First-principles data

crystal	space group	case	method	remark	elastic Debye temperature θ$_D$ [K]	expt.
NaLiTa2O6	R3	-	GGA-PBEsol	-	496.4	-
ordered Hg$_{0.5}$Zn$_{0.5}$S	P3m1	-	GGA-PBEsol	-	225.4	-
ordered In$_{0.2}$Ga$_{0.4}$Al$_{0.4}$Sb	Cm	-	PET-MAD-S 1.6+D3(BJ) (machine-learned potential)	-	240.4	-
PdSi$_4$	Ccce	-	PET-OMAD-S (machine-learned potential)	-	444.1	-
SnGeSi6	R3m	-	GGA-PBE	-	461.6	-
PtPdCl8	Imm2	-	RPBE	-	166.1	-
ordered Sn$_{0.125}$Si$_{0.875}$	P$\bar{4}$m2	-	GGA-PBEsol	-	494.6	-
NaMgF3	Pnma	-	GGA-PBEsol	-	552.0	-
ordered Ga$_{0.5}$Al$_{0.5}$N	R3m	-	GGA-PBE	-	722.9	-
NbTiC$_2$	P4/mmm	-	r²SCAN	-	873.4	-
GaN	P6$_3$/mmc	-	GFN1-xTB (tight binding)	-	374.0	GaN (wurtzite, P63mc): Debye temperature = 600 K
Ga$_4$B$_3$P$_7$	Cm	-	PET-OMAD-S (machine-learned potential)	-	558.5	-
NbRu2Co	P4/mmm	-	r²SCAN	-	479.8	-
NiNaF3	Pm-3m	on the lattice of NiHgF3	GGA-PBEsol	doubtful	389.9	-
Ga$_6$P$_4$AsSb	Cm	-	SevenNet-0 (machine-learned potential)	-	291.7	-
In5GaAl2As6Sb2	Pm	-	PET-MAD-S 1.6 (machine-learned potential)	-	252.8	-